First-principles data

Within r²SCAN+U, Mo<sub>3</sub>O<sub>5</sub> (P-3, trigonal) is found to have a net magnetic moment μ of 0.00 Bohr magnetons per atom.